optB88-vdW//r2SCAN+rVV10 gives (cyclopentadienyl)tris(dimethylamido)zirconium adsorbed on a full inhibitor layer of (dimethylamino)trimethylsilane (bound by SiMe3(NMe2) + H* → SiC3H9* + C2H7N; 2.5 per nm²) on amorphous HfO<sub>2</sub> surface with an OH density of 6.7 nm⁻² (1.19 nm² surface unit cell) (remark: not checked against measurements; one patch of a glass that a learned potential made) an adsorption energy for molecular (undissociated) adsorption, negative if favourable of -1.09 eV. optB88-vdW//r2SCAN+rVV10 gives MoCl5 adsorbed on a full inhibitor layer of butanoic acid (bound by nPrCOOH → C4H7O2* + ½ H2; 5.6 per nm²) on clean TiN(100) surface (1.78 nm² surface unit cell) (remark: not checked against measurements; the adsorbed precursor is ionized, so this holds only at about one per cell) an adsorption energy for molecular (undissociated) adsorption, negative if favourable of -1.61 eV.